Within HISS, interstitial O in monoclinic HfO2 in P21/c (net spin 0 μB at charge 0 and 1 μB at charge -1) (remark: a lower electronic state was found; one charge is never the lowest (negative U); from an extrapolated curve; such values missed their lab check) is found to have a Franck–Condon shift d$_{FC}$ in charge state -1, from the geometry of charge state 0 of 4.22 eV.